With r2SCAN, we obtain for SiGe (F-43m) with N replacing 1.56% of the Si atoms (3.7×10²⁰ cm⁻³) (ordered alloy phase, neutral dopant superlattice, r2SCAN cell parameters of the undoped host, -43m symmetry at the dopant) (remark: not checked against measurements) a mean nearest-neighbor distance of N of 2.142 Å, a displacement of N from the lattice site of 0.00 Å and a mean nearest-neighbor distance of the replaced atom in the undoped host of 2.402 Å.
With r2SCAN, we obtain for Ge (Fd-3m) with N on 0.463% of the Ge sites (2.0×10²⁰ cm⁻³) (periodic array of neutral dopants, at the undoped r2SCAN lattice, site symmetry -43m) (remark: not checked against measurements) a mean nearest-neighbor distance of N of 2.137 Å, a displacement of N from the lattice site of 0.00 Å and a mean nearest-neighbor distance of the replaced atom in the undoped host of 2.458 Å.
With r2SCAN, we obtain for SiC (polytype 4H, P63mc) with 7.6×10²⁰ cm⁻³ of N impurities at 1.56% occupancy of the C sublattice (periodic array of neutral dopants, site beside 4 Si (quasi-cubic), at the undoped r2SCAN lattice, site symmetry 3m) (remark: not checked against measurements; another form is close in energy, and other methods may prefer it) a mean nearest-neighbor distance of N of 1.914 Å, a shortest nearest-neighbor distance of N of 1.913 Å, a longest nearest-neighbor distance of N of 1.914 Å, a displacement of N from the lattice site of 0.00 Å, a mean nearest-neighbor distance of the replaced atom in the undoped host of 1.887 Å and a mean linear lattice strain if the cell were freed of -0.051 %.
Calculations on SiGe (F-43m) with N replacing 1.56% of the Ge atoms (3.7×10²⁰ cm⁻³) (ordered alloy phase, neutral dopant superlattice, r2SCAN cell parameters of the undoped host, 3m symmetry at the dopant) with r2SCAN (remark: not checked against measurements) yield a mean nearest-neighbor distance of N of 2.184 Å, a shortest nearest-neighbor distance of N of 1.849 Å, a longest nearest-neighbor distance of N of 3.191 Å, a displacement of N from the lattice site of 0.62 Å, a magnetic moment per dopant of 1 μB and a mean nearest-neighbor distance of the replaced atom in the undoped host of 2.402 Å.
With r2SCAN, we obtain for 3C-SiC (F-43m) with N on 6.25% of the Si sites (3.0×10²¹ cm⁻³) (periodic array of neutral dopants, at the undoped r2SCAN lattice, site symmetry 3m) (remark: not checked against measurements) a mean nearest-neighbor distance of N of 1.806 Å, a shortest nearest-neighbor distance of N of 1.606 Å, a longest nearest-neighbor distance of N of 2.408 Å, a displacement of N from the lattice site of 0.33 Å, a magnetic moment per dopant of 1 μB and a mean nearest-neighbor distance of the replaced atom in the undoped host of 1.887 Å.